Calculated properties

* In₂Zn₃Ag₈ [P2/m]: r2SCAN number of electrons in occupied 5p states per In atom 2.5, occupied In 5p band centre relative to E_F -3.40 eV
* NpHF₆ [C2/m]: r2SCAN+rVV10 number of electrons in occupied 6d states per Np atom 1.2, occupied Np 6d band centre relative to the VBM -4.83 eV, number of electrons in occupied 5f states per Np atom 3.5, occupied Np 5f band centre relative to the VBM -1.90 eV, number of electrons in occupied 1s states per H atom 0.3, occupied H 1s band centre relative to the VBM -8.15 eV
* Rh₂Y₃Ge₂ [Pbcm]: r2SCAN number of electrons in occupied 4p states per Ge atom 3.1, occupied Ge 4p band centre relative to E_F -2.91 eV
* Li2EuGeSe4 [I-42m]: r2SCAN number of electrons in occupied 5d states per Eu atom 1.3, number of electrons in occupied 4f states per Eu atom 7.0, occupied Eu 4f band centre relative to the VBM -0.07 eV, number of electrons in occupied 4s states per Ge atom 1.3, occupied Ge 4s band centre relative to the VBM -10.74 eV, number of electrons in occupied 4p states per Ge atom 2.2
* Y₂Te₃ [Fddd]: r2SCAN+rVV10 number of electrons in occupied 4d states per Y atom 1.9, number of electrons in occupied 5s states per Te atom 1.7, occupied Te 5s band centre relative to the VBM -10.46 eV, number of electrons in occupied 5p states per Te atom 4.6, occupied Te 5p band centre relative to the VBM -2.02 eV
* K2CaZr3O8 [R3m]: r2SCAN number of electrons in occupied 3p states per K atom 6.0, occupied K 3p band centre relative to the VBM -11.60 eV, number of electrons in occupied 4d states per Zr atom 1.8, occupied Zr 4d band centre relative to the VBM -2.42 eV, number of electrons in occupied 2p states per O atom 5.0, occupied O 2p band centre relative to the VBM -1.41 eV
* ZnRh₉Cr₂ [P4/mmm]: r2SCAN number of electrons in occupied 3d states per Cr atom 4.9, occupied Cr 3d band centre relative to E_F -2.38 eV, number of electrons in occupied 4d states per Rh atom 8.2, occupied Rh 4d band centre relative to E_F -2.92 eV, number of electrons in occupied 3d states per Zn atom 10, occupied Zn 3d band centre relative to E_F -7.10 eV
* MnBi₃O₆ [Cmc2₁]: r2SCAN+U number of electrons in occupied 6s states per Bi atom 1.7, occupied Bi 6s band centre relative to the VBM -8.67 eV, number of electrons in occupied 6p states per Bi atom 1.4, occupied Bi 6p band centre relative to the VBM -4.14 eV, number of electrons in occupied 3d states per Mn atom 5.0, occupied Mn 3d band centre relative to the VBM -3.56 eV